{"compound": "Pd at the Mo/α-Al2O3 coincidence phase boundary, (110) plane of Mo against the Al-terminated (0001) plane of α-Al2O3", "system": "most stable site, one solute atom per 0.77 nm², matched at 11:4 surface cells, rotated by 7.1°, Al2O3 strained by 2.4% and -3.9%", "method": "r2SCAN", "remark": "an idealized interface, with no sites tried inside the Al2O3", "shortest Pd-Al distance from the solute [Å]": 2.75, "shortest Pd-Mo distance from the solute [Å]": 2.75, "shortest Pd-O distance from the solute [Å]": 3.34, "Bader charge of the Pd solute [e]": -1.11, "Voronoi volume of the Pd solute [Å³]": 17.9}